We ran HSE06 on the neutral Pd self-interstitial (Pd<sub>i</sub>) in Pd<sub>5</sub>YCaSi<sub>2</sub> (space group P4/mmm) (36-atom supercell, referenced to the pure elements) (remark: doubtful: it includes the strain energy of another functional's geometry) and found that its E<sub>form</sub> is 1.43 eV.

When ScBi<sub>2</sub>YO<sub>6</sub> (space group P1) is calculated with HSE06 (remark: doubtful: it includes the strain energy of another functional's geometry), the mixing energy relative to Y<sub>3</sub>ScO<sub>6</sub> and Bi<sub>3</sub>ScO<sub>6</sub> in the R-3 structure is 17.07 meV atom⁻¹.

We ran HSE06 on a (11-20)-oriented CuNi<sub>3</sub>Ca<sub>2</sub>Si<sub>2</sub> surface (space group P3m1) (6.0 Å thick film) and found that its N(E) within ~0.2 eV of E<sub>F</sub> is 0.419 states/eV per atom.

We ran HSE06 on Ga<sub>2</sub>MgSe<sub>2</sub>Te<sub>2</sub> (space group C2) and found that its mean bond length at the Ga site for 4-fold coordination is 2.528 angstrom.

When Mn2Co2Ni2Au2N (space group Fmmm) is calculated with LDA (remark: doubtful: it includes the strain energy of another functional's geometry), the heat of formation is -0.04 eV per atom.

When a neutral Cd interstitial in CdPd3O4 (space group Pm-3n) (32-atom cell, from the pure elements) is calculated with OFR2 (remark: doubtful: it includes the strain energy of another functional's geometry), the E<sub>form</sub> is 4.40 eV.

When Ti-site W (W<sub>Ti</sub>) in Ti<sub>2</sub>CGe (space group R-3m) (substituted fraction x = 1/14) is calculated with PBEsol, the N(E) within ~0.4 eV of E<sub>F</sub> is 0.539 states/eV per atom.

When MnCuSrSe<sub>3</sub> (space group Cmcm) is calculated with r2SCAN, the heat of formation is -1.12 eV per atom.